Computed values

## BeCN$_2$ [I$\bar{4}$2d, tetragonal], biaxial ε$_∥$ = -0.75%, (001) plane
DFT (r2SCAN) results
mean electron mass: 0.91 electron masses

## La$_2$Cu$_2$O$_5$ [Pbam, orthorhombic]
HSE12s+SOC results
calculated band gap: 0.0 eV